r²SCAN shifted to the HSE06 gap predicts that Gd5As2O10I (C2/m) has a n(0) of 2.10, a high-frequency relative permittivity of 4.42, a real part of the complex refractive index at 589 nm of 2.16, an optical anisotropy Δn in the long-wavelength limit of 0.073, an optical birefringence at 589 nm of 0.080 and an Abbe's number of 28.
r²SCAN+rVV10 predicts that Sr₃O(OH)₄ (P-3m1) has an avg. Bader vol. (Sr) of 17.3 Å3, an avg. Bader vol. (O) of 19.5 Å3 and an avg. Bader vol. (H) of 3.1 Å3.
r²SCAN predicts that bismuth tetroxide (I4₁/amd) has a DOS at E_F of 0.23 per eV per atom.
r²SCAN predicts that Ba₂Au₃Sn₄Ge (P-4m2) (remark: metallic, and in good metals electrons carry most of the heat) has a Pugh's ratio B/G of 3.06, a longitudinal sound velocity v_L of 3.16 km/s, a sound velocity v_T (shear mode) of 1.51 km/s, a mean acoustic wave velocity of 1.70 km/s, a Debye temperature of 169 K and a lower limit of lattice thermal conductivity of 0.39 W/m·K.
r²SCAN+U gives RaCuTe₂O₇ (Ama2) a magnetic moment of 0.00 μB/atom.
r²SCAN shifted to the HSE06 gap predicts that MgAl₂Si₆O₁₆ (P1) has a n(0) of 1.50, a high-frequency relative permittivity of 2.24, a real part of the complex refractive index at 589 nm of 1.51, an optical anisotropy Δn in the long-wavelength limit of 0.014, an optical birefringence at 589 nm of 0.015 and an Abbe's number of 82.
r²SCAN+U shifted to the HSE06 gap gives MgAlCrO₄ (Imma) a n(0) of 1.83, a high-frequency relative permittivity of 3.34, a real part of the complex refractive index at 589 nm of 1.85, an optical anisotropy Δn in the long-wavelength limit of 0.055, an optical birefringence at 589 nm of 0.061 and an Abbe's number of 47.
r²SCAN gives CuAuTe₂Se₂ (P2/c) an electric field gradient V_zz at Cu of -1.25 ×10²¹ V/m², an EFG asymmetry parameter η at the Cu site of 0.58, a magnitude of the Cu quadrupole coupling constant of 6.67 MHz, a highest-frequency Cu NQR line of 3.52 MHz, an electric field gradient V_zz at Te of 60.1 ×10²¹ V/m² and an EFG asymmetry parameter η at the Te site of 0.93.
r²SCAN predicts that La₂Rh₄ZnSn₃ (P-4m2) (remark: metallic, and in good metals electrons carry most of the heat) has a Pugh's ratio B/G of 5.67, a longitudinal sound velocity v_L of 4.08 km/s, a sound velocity v_T (shear mode) of 1.54 km/s, a mean acoustic wave velocity of 1.75 km/s, a Debye temperature of 189 K and a lower limit of lattice thermal conductivity of 0.52 W/m·K.
r²SCAN+SOC predicts that ZnBe2F6 (C2/c) has a hole-band spin splitting of 0.00 meV, a spin-splitting parameter α of the valence band of 0.00 eV Å, a conduction band spin-splitting energy of 0.00 meV and a CB spin-splitting coefficient α of 0.00 eV Å.
r²SCAN predicts that TaFeB₃ (Cmcm) has an avg. Bader charge (Ta) of 1.59 e, an avg. Bader charge (Fe) of 0.48 e and an avg. Bader charge (B) of -0.69 e.
r²SCAN predicts that MnPtSi (Pnma) has a DOS at E_F of 0.40 per eV per atom.